DFT results

CCSD(T)//ωB97X-D3(BJ) run on gas-phase dissociative ionization e⁻ + SiH2(PMe3) → SiH2 + PMe3⁺ + 2 e⁻ (remark: not checked against measurements) finished: thermodynamic energy threshold E_thr at 0 K = 9.46 eV
CCSD(T)//ωB97X-D3(BJ) run on AlH₃⁻ + NH₃⁺ ion-pair channel of gas-phase AlH₃(NH₃) under electron impact (remark: not checked against measurements) finished: thermodynamic energy threshold E_thr at 0 K = 10.89 eV
PBE0-D3(BJ)//ωB97X-D3(BJ) run on gas-phase dissociative ionization e⁻ + Hf(NHMe)(OMe)3 → Hf(OMe)3 + NHMe⁺ (rearranged) + 2 e⁻ (remark: not checked against measurements) finished: thermodynamic energy threshold E_thr at 0 K = 10.10 eV
r²SCAN-D4//ωB97X-D3(BJ) run on the gas-phase dissociative ionization e⁻ + AsClBr2 → AsClBr + Br⁺ + 2 e⁻ (remark: not checked against measurements) finished: thermodynamic energy threshold E_thr at 0 K = 14.42 eV